Calculated properties

amorphous-phase Al2Ca, static configuration from a melt quench by r²SCAN + Kubo-Greenwood on PBEsol geometries (remark: this method missed its lab check on glasses; a learned potential made the glass) → residual resistivity 188 μΩ·cm
Si0.25Ge0.75 (001) surface, 2×1 reconstruction, no adsorbates, reaction BH3(g) → BH2* + H* (dissociative adsorption) at the two atoms of one dimer (bare Si and bare Si), 2.51 nm² slab cell by rev-vdW-DF2//r²SCAN+rVV10 (remark: r2SCAN+rVV10 missed its lab check on barriers; one random arrangement of the alloy) → activation energy from the adsorbed state 0.09 eV, ETS − E(separated reactants) -1.80 eV, reverse barrier 0.03 eV
gas-phase reaction TiF4(NHMe2) → TiF4 + HNMe2 by a collision-limit estimate on ωB97M-V//PBE0-D3(BJ) (remark: not checked against measurements) → log10(k∞,max/s⁻¹) at 200 °C 8.0, log10(k∞,max/s⁻¹) at 300 °C 9.7, log10(k∞,max/s⁻¹) at 400 °C 10.9
N on O's site in amorphous Ga-Zn oxide (Ga:Zn = 1:1), at an O site originally bonded to Ga at 1.83 Å, Ga at 1.88 Å, Zn at 1.99 Å by HISS (remark: a learned potential made the glass; not checked against measurements, and a related check on crystals missed; one site in one model) → charge-state transition level (−/+) under the CBM 1.73 eV, charge-state transition level (−/+) referenced to the VBM 2.18 eV
AlClI* → AlCl* + I* on the Al-terminated θ-CuAl2(001) surface by harmonic transition-state theory on optB88-vdW//rev-vdW-DF2 (remark: the same calculation in rev-vdW-DF2 missed its lab check on barriers; the saddle has no imaginary mode on a rigid slab) → decadic logarithm of the forward rate coefficient in s⁻¹ at 200 °C 9.0, decadic logarithm of the forward rate coefficient in s⁻¹ at 300 °C 9.6, decadic logarithm of the forward rate coefficient in s⁻¹ at 400 °C 10.0, log10 of the backward rate constant in site⁻¹ s⁻¹ at 300 °C and unit coverages 12.1
amorphous InGaZnO4, O atom (bonded to 1 In and 2 Ga; 3.62 Å from the defect) at interstitial H (charge -1; as H on metal; nearest metals Ga at 1.6 Å, Zn at 2.9 Å, Ga at 3.2 Å, In at 3.2 Å and Ga at 3.3 Å) by HSE06 on r²SCAN geometries (remark: such values missed their lab check; a learned potential made the glass; usually not the lowest form at this charge) → oxygen-17 quadrupolar coupling C_Q 4.93 MHz
monoclinic (P21/c) ZrO2 with Sn on 25% of the cation sites, stress-free, one quasi-random Zr24Sn8O64 cell by PBEsol (remark: not checked against measurements) → mean high-frequency relative permittivity 5.19
O interstitial in amorphous In-Zn-O (In:Zn = 1:3), at a site where it rests at charge 0 as a peroxide ion, with O bonded to Zn at 1.98 Å, In at 2.13 Å, and O bonded to Zn at 1.95 Å, Zn at 2.16 Å, Zn at 2.19 Å by HSE06 (remark: a learned potential made the glass; not checked against measurements, and a related check on crystals missed; the RPA puts such levels lower in energy; one site in one model) → charge-state transition level (2−/0) under the CBM 0.76 eV
gaseous Ga(SH)3, name: tris(sulfanyl)gallium by binary-encounter-Bethe (BEB) theory on Hartree-Fock orbitals with an ωB97M-V threshold (remark: not checked against measurements) → total ionization cross section at an incident electron energy of 70 eV 14.3 Å², total ionization cross section at an incident electron energy of 100 eV 13.5 Å², total ionization cross section at an incident electron energy of 200 eV 10.3 Å², total ionization cross section at an incident electron energy of 500 eV 6.00 Å², total ionization cross section at an incident electron energy of 1000 eV 3.66 Å²
CCHC adsorbed on Rh(111) by rev-vdW-DF2 (remark: this method missed its lab check) → formation energy referenced to gas-phase CH4 and H2 3.86 eV
bare TiN(100), reaction Ru(chd)(CO)3 → Ru(chd)(CO)2* + CO* (Ru(chd)(CO)3 = tricarbonyl(1,3-cyclohexadiene)ruthenium) at a full inhibitor layer of pyridine (bound by pyridine → C5H4N* + ½ H2; 4.5 per nm²), 1.78 nm² cell, gas at 10 Pa by transition-state theory on rev-vdW-DF2//r²SCAN+rVV10 (remark: not checked against measurements; a higher saddle may lie on the way; from a constrained structure, not a true saddle; its electronic state is in doubt; with estimated vibrations) → Arrhenius activation energy for reaction from the adsorbed state (250 °C) 2.26 eV, log k (base 10, k in s⁻¹) for the surface reaction from the adsorbed state at 250 °C -10.4, log10(r_fwd / s⁻¹) per site at 250 °C, reverse reaction neglected -21.0
LaTiGe3 in P63/mmc, r2SCAN structure by PBEsol + Boltzmann transport with a constant mean free path (remark: the same calculation in r2SCAN missed its lab check) → apparent carrier conc. n_Hall at 295 K (from magnitude of avg. RH) 1.09 ×10²² cm⁻³, Hall mobility μH at 295 K per nanometer of mean free path 1.65 cm2/V·s
amorphous Ga2O3, Ga atom (neighbours O at 1.85, 1.88, 1.89, 1.92 and 2.22 Å; nearest metal Ga at 2.80 Å; 4.99 Å from the defect) at an O vacancy (charge +1; the missing O was bonded to 3 Ga; nearest metals Ga at 1.6 Å, Ga at 2.8 Å, Ga at 2.9 Å, Ga at 3.2 Å and Ga at 3.3 Å) by HSE06 on r²SCAN geometries (remark: not checked against measurements; a learned potential made the glass; this method's Ga and In couplings were 30 to 70% too small in two measured radicals; the isotropic part lacks core polarization; this form is never the stable one in HSE06) → isotropic hyperfine parameter for ⁶⁹Ga 69.1 MHz, principal value of A(⁶⁹Ga) with the smallest magnitude 66.8 MHz, principal value of A(⁶⁹Ga) with the second-largest magnitude 67.0 MHz, principal ⁶⁹Ga hyperfine coupling constant of largest magnitude 73.5 MHz
reaction Mo(CH2CHCH2)(Cp)* → Mo(Cp)* + CH2CHCH2* on Mo(321) by harmonic transition-state theory on r²SCAN+rVV10//rev-vdW-DF2 (remark: the same calculation in rev-vdW-DF2 missed its lab check on barriers) → decadic logarithm of the forward rate coefficient in s⁻¹ at 200 °C 1.2, decadic logarithm of the forward rate coefficient in s⁻¹ at 300 °C 3.4, decadic logarithm of the forward rate coefficient in s⁻¹ at 400 °C 5.0, log10 of the backward rate constant in site⁻¹ s⁻¹ at 300 °C and unit coverages 1.8
O vacancy near the interface of orthorhombic Hf0.5Zr0.5O2(100) on amorphous SiO2, 4.5 Å into the orthorhombic Hf0.5Zr0.5O2 from interface 1, at a site bonded to 2 Hf + 1 Zr, Fermi level at the VBM of orthorhombic Hf0.5Zr0.5O2, against O2 molecules by HISS (remark: one site in one model; not checked against measurements) → formation energy of the +2 charge state -2.66 eV, formation energy of the +1 charge state 2.01 eV, formation energy of the 0 charge state 6.87 eV
gaseous Ru(OAc), name: (acetato)ruthenium by ωB97M-V//ωB97X-D3(BJ) → E_elec(S = 1/2) − E_elec(S = 3/2) 0.32 eV
pristine (0001) facet of Ru, ordered monolayer of the phosphonic acid C4H11O3P (R-PO(OH)2 → RPO3* + H2, R = butyl), 3.17 molecules/nm², 1 per cell by r²SCAN+rVV10 on rev-vdW-DF2 geometries (remark: not checked against measurements) → reaction energy per molecule relative to the uncoated surface and gas-phase molecules (negative = favorable) -2.42 eV, work function of the bare surface 5.17 eV
a shorted capacitor of polar (Pca21) Hf0.5Zr0.5O2 (001) between CoAl(110) electrodes, 8 cation planes thick, ordered alloy, CsCl-type CoAl strained to fit the film, abrupt single-domain model, polarization counted from cubic fluorite by HSE06 band edges on the r²SCAN+rVV10 line-up (remark: this method missed its lab check; the electrode is strained by up to 6.9%; sensitive to spin) → electron injection barrier at the electrode from which the polarization points away 1.81 eV, electron barrier height for polarization directed toward the interface 2.66 eV, hole barrier height for polarization directed away from the interface 3.98 eV, hole Schottky barrier height with polarization pointing toward the interface 3.13 eV
hcp osmium, single-crystalline, (0001) top surface, I ∥ [11-20], specularity parameter p = 0 at all surfaces by r²SCAN + a Boltzmann size-effect model (remark: not checked against measurements) → electrical resistivity at T = 295 K for a square cross-section interconnect line with 5 nm width 17.2 μΩ·cm, electrical resistivity at T = 295 K for a square cross-section interconnect line with 10 nm width 13.0 μΩ·cm, electrical resistivity at T = 295 K for a square cross-section interconnect line with 20 nm width 10.7 μΩ·cm
sapphire (aluminum oxide), C_i, net magnetization 1 μB (q = +1), 0 μB (q = 0), metastable geometry for q = 0 by HISS (remark: one charge is never the lowest (negative U); such values missed their lab check) → Eem for electron capture at q = +1 (vertical, if radiative) 1.30 eV, Franck-Condon photoionization energy for electron release from charge 0 6.93 eV, Eem^vert (h⁺ capture, initial q = 0) 2.51 eV, vertical optical transition energy for hole ionization at q = +1 8.14 eV
H2O/MoSi2(10-11) (hexagonal phase, Si termination) by detailed balance with unit sticking on r²SCAN+rVV10//rev-vdW-DF2 (remark: the same calculation in rev-vdW-DF2 missed its lab check on binding energies) → log10 of the desorption rate constant in s⁻¹ at 200 °C 10.6, log10 of the desorption rate constant in s⁻¹ at 300 °C 11.4, log10 of the desorption rate constant in s⁻¹ at 400 °C 12.0
a-ZrO2 between platinum (111) contacts, Zr atom (bonded to 4 O at 1.93 to 2.14 Å and 2 Pt at 2.78 to 2.93 Å; 2.3 Å into the amorphous ZrO2 from the electrode's outer plane) in a stack by r²SCAN ΔSCF (remark: atoms' shifts narrowly missed their lab check; one small model of the interface; the shift's zero is unsure by a few tenths of an eV) → core-level shift (CLS) of Zr 3d from its mean binding energy in amorphous ZrO2 between 3 and 5.5 Å from the metal -0.70 eV
amorphous indium zinc oxide with an atomic In:Zn ratio of 5:1, O atom (bonded to 2 In and 1 Zn at 1.91 to 2.10 Å), defect-free quenched configuration #1 by r²SCAN with semicore states (remark: such values missed their lab check; a learned potential made the glass) → oxygen-17 quadrupolar coupling C_Q 4.05 MHz
amorphous In-Zn oxide (In:Zn = 2:1), In atom (neighbours O at 2.09, 2.11, 2.16, 2.20 and 2.25 Å; nearest metal In at 3.20 Å; 3.62 Å from the defect) at an O vacancy holding one H (charge 0; as H on metal; the missing O was bonded to 3 In; nearest metals In at 2.0 Å, In at 2.0 Å, In at 2.7 Å, In at 3.4 Å and In at 3.5 Å) by r2SCAN (remark: not checked against measurements; a learned potential made the glass; it may ionize in a larger cell; this method's Ga and In couplings were 30 to 70% too small in two measured radicals; the isotropic part lacks core polarization; this form is never the stable one in HSE06) → ¹¹⁵In Fermi contact hyperfine coupling 57.8 MHz, ¹¹⁵In hyperfine coupling tensor principal component (smallest in magnitude) 56.0 MHz, ¹¹⁵In A-tensor principal value (middle by absolute value) 56.4 MHz, strongest principal hyperfine coupling to the indium-115 nucleus 61.0 MHz
reaction CH2CCH* → CH2* + CHC* on Si-terminated MnP-type RhSi(011) (axes b < a < c) by RPBE//rev-vdW-DF2 (remark: not checked against measurements) → ΔEr (each adsorbed species calculated separately) 0.65 eV
a free-standing (0001) film of 10 cation layers cut from wurtzite (P63mc) AlN, 2×2 cell, with 1 × (N³⁻ added on the positive face and N³⁻ taken off on the negative face) per 33 Å² cell by r²SCAN+rVV10 (remark: not checked against measurements) → average M–N_3c bond length on the negative polar face 1.79 angstrom, mean Bader charge on N atoms coordinated to 3 cations on the negatively poled surface -2.31 e
N-doped 3C-SiC (F-43m, 4.5×10²⁰ cm⁻³, 0.926% of Si sites substituted), ordered neutral dopants, r2SCAN lattice parameters of the pristine host, site symmetry 3m, spin-orbit coupling neglected by TASK on r²SCAN geometries (remark: not checked against measurements) → nitrogen character of the conduction band edge 1.5 %, CBM spin splitting (minority − majority) -0.031 eV
beta-silicon nitride, P_N, N site, CN = 3 (Si), d_avg = 1.74 Å, M = 1 μB (q = +1), 0 μB (q = 0), metastable at q = +1 by DD-r²SCAN (remark: one charge is never the lowest (negative U)) → charge-state transition level (0/+) referenced to the VBM 1.41 eV, charge-state transition level (0/+) under the CBM 5.54 eV
(10-12) twin boundary of WC-structure TaN doped with Cu on an interstitial site, interstitial site of lowest energy, 1 impurity atom per 0.69 nm² by r2SCAN (remark: not checked against measurements) → ΔE for moving the solute from an interstitial site in bulk TaN to the segregation site (negative = downhill) -5.35 eV
a-InGaZnO (In:Ga:Zn = 2:1:3), O atom (bonded to 2 In and 1 Zn at 1.89 to 2.12 Å), defect-free quenched configuration #1 by LAK on r²SCAN geometries (remark: such values missed their lab check; a learned potential made the glass) → oxygen-17 quadrupolar coupling C_Q 3.51 MHz
amorphous In-Ga-Zn oxide (In:Ga:Zn = 3:1:1), O atom (bonded to 3 In and 1 Zn; 2.93 Å from the defect) at an O vacancy holding one H (charge -1; as H on metal; the missing O was bonded to 2 In and 1 Ga; nearest metals Ga at 1.9 Å, In at 2.2 Å, In at 2.5 Å, In at 3.5 Å and In at 3.7 Å) by HSE06 on r²SCAN geometries (remark: such values missed their lab check; a learned potential made the glass; it may ionize in a larger cell; metals trap two of the electrons, and in HSE06 such forms are almost never as stable as charge +1) → oxygen-17 quadrupolar coupling C_Q 3.52 MHz
a-InGaZnO (In:Ga:Zn = 5:1:3), Zn atom (bonded to 4 O; 3.59 Å from the defect) at an O vacancy (charge 0; the missing O was bonded to 2 In, 1 Ga and 1 Zn; nearest metals In at 1.6 Å, In at 2.0 Å, Zn at 2.5 Å, Ga at 2.8 Å and Zn at 3.6 Å) by LAK on r²SCAN geometries (remark: such values missed their lab check; a learned potential made the glass) → ⁶⁷Zn C_Q 14.1 MHz